1. CrFeRh14 (P4/mmm), Cu substituting for Rh (site 2 of 5), 1 in 28: DFT-PBEsol substitutional energy -0.05 eV
2. MgCd3Hg3S7 (P1), Sb substituting for Hg (site 1 of 3), 1 in 6: MACE-MPA-0 (machine-learned potential) substitutional energy 0.80 eV
3. MgCu2SiS2Se2 (C2), P dopant on a S site, 1-in-8 replacement: DFT-HSE06 (remark: doubtful: it includes the strain energy of another functional's geometry) substitutional energy 2.02 eV
4. Ti3Zn3N (Fd-3m), S dopant on a N site, 1-in-4 replacement: SevenNet-l3i5 (machine-learned potential) substitutional energy 0.99 eV